{"formula": "InZnAgSc", "sg": "F-43m", "xc": "r²SCAN", "shear modulus [GPa]": 32.2, "Young's modulus [GPa]": 86.2, "Poisson ratio": 0.34, "density [g/cm³]": 7.46, "hydrostatic bulk modulus [GPa]": 89.6, "universal anisotropy index": 2.8}
{"formula": "C4H2Cl2N2", "sg": "P2_1/c", "xc": "r²SCAN+rVV10", "shear modulus [GPa]": 5.1, "Young's modulus [GPa]": 13.5, "Poisson ratio": 0.32, "density [g/cm³]": 1.83, "hydrostatic bulk modulus [GPa]": 11.7, "universal anisotropy index": 5.4}